DFT results

Calculations on AuIn2 [I4/mcm] with r2SCAN yield a (ρλ)_c of 12.93 10⁻¹⁶ Ω m².

With r2SCAN, we obtain for HfTiTaN3 [I4mm] a (ρλ)_c of 73.79 10⁻¹⁶ Ω m².

Calculations on Nb2Pd [P4/nmm] (at the lattice parameters of V2Pd) with PBEsol yield a (ρλ)_c of 9.697 10⁻¹⁶ Ω m².

Calculations on hcp Sc with PBEsol yield a (ρλ)_c of 5.048 10⁻¹⁶ Ω m².